compound & space group & case & theory & result \\
\hline
Cs4BaSr3Bi4 & I-42m, No. 121 & biaxial ε∥ = -1.6%, (001) plane & HSE & calculated direct band gap 1.218 eV; strain-induced change in total energy 1.834 meV/atom; mean in-plane stress σ∥ (positive = tensile) -0.361 GPa \\
Bi12SnO20 & I23, No. 197 & - & r²SCAN & electron effective mass m* 0.60 mₑ \\